{"formula": "cubic gallium arsenide", "case": "Ga–As defect pair (Ga_As–As_Ga), charge -1, spin 1/2, about C3v symmetry, nucleus: As with 1 Ga at 2.49 Å and 3 As at 2.52 to 2.53 Å, part of the defect, 2.52 Å from the atom with the most spin", "xc": "DD-PBE0 on HSE06 geometries", "remark": "this charge is never the stable one; the isotropic part lacks core polarization", "isotropic ⁷⁵As hyperfine coupling a [MHz]": 1793, "axial ⁷⁵As hyperfine coupling b (A∥ = a + 2b) [MHz]": 42.3}
{"formula": "reaction HfCpCl3* + Si* → HfCpCl2* + SiCl* on Si-terminated HfSi(210) (axes b < c < a)", "xc": "harmonic transition-state theory on r2SCAN+rVV10//rev-vdW-DF2", "remark": "the same calculation in rev-vdW-DF2 missed its lab check on barriers; no saddle, and the path may rise further", "log10 of the forward rate constant in s⁻¹ (200 °C, per site at unit coverages)": 2.7, "log10 of the forward rate constant in s⁻¹ (300 °C, per site at unit coverages)": 4.5, "log10 of the forward rate constant in s⁻¹ (400 °C, per site at unit coverages)": 5.8, "log10 of the backward rate constant in s⁻¹ (300 °C, per site at unit coverages)": 6.0}
{"formula": "CH2C* → CHC* + H* on Rh(100)", "xc": "harmonic transition-state theory on RPBE//rev-vdW-DF2", "log10 of the forward rate constant in s⁻¹ (200 °C)": 8.2, "log10 of the forward rate constant in s⁻¹ (300 °C)": 9.1, "log10 of the forward rate constant in s⁻¹ (400 °C)": 9.7, "log10 of the backward rate constant in s⁻¹ (300 °C, per site at unit coverages)": 7.4}
{"formula": "(110)-oriented InAs with a clean surface", "case": "etch step SF4(g) → 2 F (each on 1 In) + SF2 (on 1 As) (SF4 breaking its S-F bond), periodic surface cell, 1.57 nm² in area", "xc": "HSE06-D3(BJ)//r2SCAN+rVV10", "remark": "not checked against measurements", "reaction energy (from the separated reactants to the product) [eV]": -1.18}
{"formula": "carbon", "sg": "Fd-3m, #227", "case": "substitutional Sn on the C site at the 30° Shockley partial dislocation, Burgers vector 1/6⟨112⟩, line along ⟨110⟩, glide plane (111), core structure: glide set, with its core atoms paired along the line, one defect per 10.1 Å of line", "xc": "HSE06 on r2SCAN geometries", "remark": "the same calculation in r2SCAN missed its lab check in Si", "binding energy to the dislocation (positive if they attract, charge 0) [eV]": 3.37}
{"formula": "reaction TaH2(NH3)Cp2* → TaH(NH3)Cp2* + H* on N-terminated ε-TaN(10-11)", "xc": "rev-vdW-DF2", "Ta-H distance in the transition state (breaking bond) [Å]": 3.26, "magnitude of the transition state's imaginary frequency (rigid slab) [cm-1]": 35, "net Bader charge on the adsorbate in the transition state [e]": -0.77, "zero-point correction to the forward barrier [eV]": -0.05}
{"formula": "gaseous NEtMe", "case": "name: ethylmethylaminyl radical", "xc": "binary-encounter-Bethe (BEB) theory on G0W0 levels//ωB97X-D3(BJ)", "remark": "this method missed its lab check", "peak total electron-impact ionization cross section [Å²]": 11.1}
{"formula": "a single Sb adatom on Ru(0001), with a full layer of H in fcc hollows", "case": "unreacted with the surface", "xc": "r2SCAN+rVV10", "remark": "this method missed its lab check; includes the adatoms' reaction with the surface's H", "binding energy against the free atom (positive if bound) [eV]": 3.37}
{"formula": "gas-phase silylation Mo(CH2CHCH2)Cp(CO)2 + SiH2Cl2 → Mo(SiHCl2)Cp(CO)2 + CH3CHCH2", "xc": "ωB97M-V//ωB97X-D3(BJ)", "remark": "not checked against measurements; an atom bridges the metal and another atom in the product", "reaction enthalpy at 298 K [kJ/mol]": -0.1, "Gibbs energy of reaction at 100 °C and 1 bar [kJ/mol]": -9.2, "Gibbs energy of reaction at 200 °C and 1 bar [kJ/mol]": -10.9, "Gibbs energy of reaction at 300 °C and 1 bar [kJ/mol]": -12.6, "Gibbs energy of reaction at 400 °C and 1 bar [kJ/mol]": -14.0}
{"formula": "Re substituting for Mo at the Σ5 (310)[001] symmetric tilt grain boundary in bcc Mo", "case": "one Re per 0.31 nm² of grain boundary, 0 K tensile test along the boundary normal without Poisson contraction, 52-site bicrystal, smallest width 5.2 Å, boundary separation 13 Å, strain referenced to the pristine bicrystal length, tensile positive", "xc": "DFT-r2SCAN", "remark": "not fully relaxed", "normal stress (at 18% strain) [GPa]": 16.5}
{"formula": "hexagonal boron nitride", "case": "N–N defect pair (N_B–N_B), at the measured lattice, charge -1, spin 1/2, about C1 symmetry, nucleus: N with 1 N at 1.40 Å and 1 B at 1.41 Å, 2.21 Å from the atom with the most spin", "xc": "PBEsol on HSE06 geometries", "remark": "a lower, rearranged state exists", "isotropic ¹⁴N hyperfine coupling a [MHz]": 43.2, "axial ¹⁴N hyperfine coupling b (A∥ = a + 2b) [MHz]": 11.9, "quadrupole coupling eQVzz/h of ¹⁴N [MHz]": 4.74, "net spin on the atom (in its Voronoi cell) [electrons]": 0.220}
{"formula": "L12 Al3Sc Σ5 (310)[001] symmetric tilt boundary with Mo replacing Sc", "case": "with 0.95 solute atoms per square nanometre", "xc": "LAK + Landauer transport", "remark": "the same calculation in r2SCAN missed its lab check on pure metals' clean boundaries; may not be converged", "specific resistance added to the clean boundary's [fΩ m²]": 0.13, "specific resistance [fΩ m²]": 1.94, "mean electron reflection probability [%]": 52.8, "Landauer conductance per area [×10¹⁵ S/m²]": 0.2724}
{"formula": "a-SiO2 surface at a coverage of 4.1 OH/nm²", "case": "band of the Si-O stretch of OH bonded to Hf and Si (one mode per cell) at the reacting site after the step O-H* + (O)2Hf(NEtMe)2* → (O)3Hf(NEtMe)* + HNEtMe (earlier: Hf(NEtMe)4 binds at O-H and loses NEtMe as HNEtMe, then the grafted group loses NEtMe as HNEtMe to another O-H), computational cell 1.5 nm² in area", "xc": "r2SCAN+rVV10", "remark": "one small patch, and a learned potential made the glass; the product may have lower forms", "mean length of the stretching bonds [Å]": 1.656, "Cartesian force constant between the bond's two atoms (along the bond) [eV/Å²]": 20.7}
{"formula": "GaAl3P4", "sg": "P-43m, #215", "case": "Li replacing Ga, chemically ordered alloy", "xc": "DFT-HSE06", "remark": "not converged with the cell's size", "zero phonon line (electron capture at charge -1) [eV]": 1.49, "relaxation energy (electron capture at charge -1) [eV]": 0.42, "mean phonon energy (electron capture at charge -1) [meV]": 38, "lower bound on the Huang Rhys factor (electron capture at charge -1)": 10.9, "classical barrier to nonradiative capture (electron capture at charge -1) [eV]": 0.69, "emission peak if radiative (electron capture at charge -1) [eV]": 1.07}
{"formula": "amorphous In-Ga-Zn oxide (In:Ga:Zn = 2:1:3)", "case": "O atom (bonded to 1 In and 3 Zn; 3.50 Å from the defect) at an O vacancy holding one H (charge -1; as H on metal; the missing O was bonded to 1 In, 1 Ga and 1 Zn; nearest metals Zn at 1.7 Å, Ga at 1.7 Å, In at 2.3 Å, In at 2.8 Å and Zn at 3.2 Å)", "xc": "DFT-r2SCAN", "remark": "not checked against measurements; a learned potential made the glass; it may ionize in a larger cell; metals trap two of the electrons, and in HSE06 such forms are almost never as stable as charge +1; without the cell's charged background, about 0.2 eV higher per unit of positive charge; with the core hole its sign may differ", "initial-state O 1s binding-energy shift (relative to its element's mean in the defect-free film) [eV]": 0.14, "initial-state O 1s binding-energy shift (relative to the same atom without the defect) [eV]": -0.03}
{"formula": "amorphous In-Ga-Zn oxide (In:Ga:Zn = 1:1:2)", "case": "O atom (bonded to 3 In and 1 Ga at 1.89 to 2.39 Å), defect-free, quenched sample 7", "xc": "HSE06 on r2SCAN geometries", "remark": "such values missed their lab check; a learned potential made the glass", "quadrupole coupling C_Q of ¹⁷O [MHz]": 2.20}
{"formula": "Si40O40N18C10H14 model of amorphous SiOCN with 11 at.% hydrogen", "case": "reaction Si-O + HCl → Si-Cl + H-O of one molecule with one Si-O bond, one 1.63 Å bond screened for low saddle-point and product energies, nearest neighbours 4 O for the attacked Si and 2 Si for the leaving O, whose bond angle is 144°", "xc": "PBE0-D3(BJ) on r2SCAN+rVV10 geometries", "remark": "the same calculation in r2SCAN+rVV10 missed its lab check on reaction energies; the glass is a bond-switching model", "reaction energy (from the free gas and the empty glass, negative if favourable) [eV]": -0.35}
{"formula": "wurtzite aluminum nitride", "case": "Mg–C defect pair (Mg_Al–C_N), minimum-energy configuration at every charge state", "xc": "DFT-HSE06", "remark": "the pair may not be bound; not checked against measurements", "relaxation volume (charge -2, Fermi level at the valence band top) [Å³]": 9.7, "relaxation volume (charge -2, Fermi level at the conduction band bottom) [Å³]": -4.3, "slope of the formation energy with tensile biaxial strain in the (001) plane (charge -2, Fermi level at the valence band top) [meV/%]": -479, "slope of the formation energy with tensile strain under uniaxial stress along [100] (charge -2, Fermi level at the valence band top) [meV/%]": -170}
{"formula": "isolated Mn adatom at the B-type step (triangular microfacet) on Zn(0001)", "xc": "r2SCAN+rVV10", "remark": "the adatom is metastable, as it's lower once it enters or rearranges the surface", "distance to the nearest Zn atom (at the step's foot) [Å]": 2.60, "Bader charge (at the step's foot) [e]": 0.54, "magnitude of its Hirshfeld spin moment (at the step's foot) [μB]": 4.50}
{"formula": "decomposition of SiClI3* into SiClI2* and I* over the Mo/Si-terminated (110) facet of MoSi2 in its tetragonal phase", "xc": "harmonic transition-state theory on rev-vdW-DF2", "remark": "this method missed its lab check on barriers; the barrier may be too low, as DFT didn't follow the whole path", "log10 of the forward rate constant in s⁻¹ (200 °C)": 9.1, "log10 of the forward rate constant in s⁻¹ (300 °C)": 9.7, "log10 of the forward rate constant in s⁻¹ (400 °C)": 10.1, "log10 of the backward rate constant in s⁻¹ (300 °C, per site at unit coverages)": 2.3, "log10 of the reaction probability per collision from the gas (300 °C)": 0.0}
{"formula": "pristine (111) facet of Al", "case": "ordered monolayer of the phosphonic acid C6H7O3P (R-PO(OH)2 → RPO3H* + ½ H2, R = phenyl), 4.15 molecules/nm², 2 per cell", "xc": "BEEF-vdW on rev-vdW-DF2 geometries", "remark": "this kind of calculation missed its lab check; such changes were mostly too negative; a thicker slab binds a little more weakly", "change in work function on coating [eV]": -1.84}
{"formula": "molybdenum phosphide", "sg": "P-6m2, #187", "case": "Be replacing P", "xc": "PBEsol on r2SCAN geometries", "remark": "not checked against measurements", "solution energy (against bulk Be and bulk P) [eV]": 1.64}
{"formula": "Si dangling bond (backed by three Si) with added NH2 near the interface of SiO2 on Si0.75Ge0.25(001) strained to Si", "case": "located in Si0.75Ge0.25, interface 2 at a distance of 0.8 Å", "xc": "HISS", "remark": "one site in one model; the site was built around H, so may be tight; a lower structure may be missing; its depth differs with its charge; not checked against measurements", "passivation reaction energy (negative if exothermic) exchanging atoms with N2 molecules and H2 molecules (Fermi level at mid-gap of Si0.75Ge0.25) [eV]": -2.16, "passivation reaction energy (negative if exothermic) from NH3, releasing 1/2 H2 (Fermi level at mid-gap of Si0.75Ge0.25) [eV]": -0.94}
{"formula": "a-InGaZnO (In:Ga:Zn = 2:3:1)", "case": "Ga atom (bonded to 4 O; to 5 O without the defect; 2.45 Å from the defect) at an O vacancy holding one H (charge +1; as H on metal; the missing O was bonded to 1 In, 1 Ga and 1 Zn; nearest metals In at 1.7 Å, Zn at 2.1 Å, Ga at 2.4 Å, In at 3.2 Å and In at 3.4 Å)", "xc": "DFT-r2SCAN", "remark": "not checked against measurements; a learned potential made the glass; includes a lasting rearrangement of the glass; without the cell's charged background, about 0.2 eV higher per unit of positive charge; with the core hole its sign may differ", "initial-state Ga 1s binding-energy shift (relative to its element's mean in the defect-free film) [eV]": 0.41, "initial-state Ga 1s binding-energy shift (relative to the same atom without the defect) [eV]": 0.06}